Simulation summary

α-cristobalite SiO2(101) surface with a single-silanol density of 4.9 nm⁻², reaction O-SiH2(NHtBu)* + H2O + H2O → O-SiH2(OH)* + tBuNH2 + H2O (co-reactant's ligand exchange; following O-H* + SiH2(NHtBu)2 → O-SiH2(NHtBu)* + tBuNH2; the grafted Si is bonded to one O of the surface), 1.63 nm² cell | r2SCAN+rVV10 (remark: not checked against measurements) | coadsorption energy of the two molecules prior to reaction (negative when bound) -1.26 eV | E(separated products) − E(separated reactants) -0.13 eV | reaction energy at the most stable site found, from separated reactants to separated products -0.34 eV | reaction energy from separated reactants to adsorbed products, before desorption -1.38 eV | total desorption energy for the two gaseous byproducts 1.24 eV
monoclinic HfO2, N–Si complex (N_i–Si_Hf), charge +1, C1 symmetry, local vibrational mode: the highest of 4 | r2SCAN meta-GGA (remark: its lab check passed, but had no case like this) | harmonic ¹⁴N → ¹⁵N isotope shift for the defect N atom -18.0 cm^-1 | ²⁸Si→³⁰Si isotope shift of the harmonic frequency for the defect's Si atom -1.9 cm^-1 | ¹⁶O → ¹⁸O isotope shift of the harmonic frequency for an O atom 1.42 Å from the defect N atom -16.6 cm^-1
freestanding (010)-oriented antipolar Pbca ZrO2 thin film with a thickness of 6 cation layers, indexed on a 10.1 × 5.3 × 5.1 Å cell, with 2 × (O replaced by NH) on each face per 51 Å² cell | PBEsol on r2SCAN+rVV10 geometries (remark: not checked against measurements) | surface energy σ (mean of both faces, relative to the crystal and free NH3 and H2O at 0 K) 2.19 J/m² | relative energy (references: monoclinic P21/c bulk, free NH3 and free H2O, 0 K) 625.0 meV per cation | bulk energy of the parent phase with respect to monoclinic P21/c bulk 41.0 meV per cation | substitution energy relative to the clean slab, per O replaced by NH, with NH3 as reactant and H2O as by-product (negative if exothermic) 0.987 eV
β-Si3N4(0001) (clean surface), etch step *NH + HF(g) → F (on 1 Si) + *NH-H (HF splitting its H-F bond; once the site has reacted with 1 HF), 1.50 nm² cell | rev-vdW-DF2//r2SCAN+rVV10 (remark: not checked against measurements; the surface is metastable, as it has a lower form) | reactant adsorption energy (negative if bound) -0.47 eV | ΔE (separated reactants → product) -2.51 eV